Calculated properties

formula	case	functional	remark	electron-impact ionization rate constant (Maxwellian EEDF, T_e = 2 eV) [m³/s]	electron-impact ionization rate constant (Maxwellian EEDF, T_e = 3 eV) [m³/s]	electron-impact ionization rate constant (Maxwellian EEDF, T_e = 5 eV) [m³/s]	electron-impact ionization rate constant (Maxwellian EEDF, T_e = 10 eV) [m³/s]
gaseous HiPr-fmd	name: N,N'-diisopropylformamidine	binary-encounter-Bethe (BEB) theory on G0W0 levels//ωB97X-D3(BJ)	not checked against measurements	6.3e-16	4.9e-15	3.2e-14	1.7e-13
gaseous GaMe3(PH3)	name: trimethyl(phosphine)gallium	binary-encounter-Bethe (BEB) theory on G0W0 levels//ωB97X-D3(BJ)	not checked against measurements	5.6e-16	4.3e-15	2.7e-14	1.4e-13
gaseous GaCl2(OMe)	name: dichloro(methoxo)gallium	binary-encounter-Bethe (BEB) theory on G0W0 levels//ωB97X-D3(BJ)	not checked against measurements	2e-16	2.1e-15	1.6e-14	8.9e-14
gaseous MoCl3(OMe)	name: trichloro(methoxo)molybdenum	binary-encounter-Bethe (BEB) theory on G0W0 levels//ωB97X-D3(BJ)	not checked against measurements	4.7e-16	4e-15	2.7e-14	1.4e-13